According to r2SCAN, RbLi2TaSi4O12 in No. 5 has a computed E_gap of 5.42 eV.
According to HSE06, Y3AsTe3 in No. 214 has a computed E_gap of 0.53 eV.